DFT results

crystal  symmetry  theory  result
CoCaC  P2₁/c  r²SCAN  interband ε2 (0.5 eV) 22; interband ε2 (0.75 eV) 32; interband ε2 (1 eV) 24; interband ε2 (1.25 eV) 23; interband ε2 (1.5 eV) 18; interband ε2 (2 eV) 14
Pt₃Mo  P4/mmm  r²SCAN  interband ε2 (3 eV) 20; interband ε2 (5 eV) 7.7
CuMgSi  Imm2  r²SCAN  interband ε2 (3 eV) 22; interband ε2 (5 eV) 7.5
TaSnO₃  C2  r²SCAN  interband ε2 (0.5 eV) 11; interband ε2 (0.75 eV) 7.2; interband ε2 (1 eV) 5.4; interband ε2 (1.25 eV) 4.6; interband ε2 (1.5 eV) 4.4; interband ε2 (2 eV) 5.4
Zn₉La₂Ca  R3̄m  r²SCAN  interband ε2 (0.5 eV) 107; interband ε2 (0.75 eV) 65; interband ε2 (1 eV) 52; interband ε2 (1.25 eV) 34; interband ε2 (1.5 eV) 26; interband ε2 (2 eV) 20
Al₇Ni₂La₃  R3̄m  r²SCAN  interband ε2 (3 eV) 15; interband ε2 (5 eV) 8.4
Ru₂UAc  R3̄m  r²SCAN  interband ε2 (3 eV) 20; interband ε2 (5 eV) 12
Ba₂Se  P3̄m1  r2SCAN+rVV10  interband ε2 (3 eV) 2.3; interband ε2 (5 eV) 4.6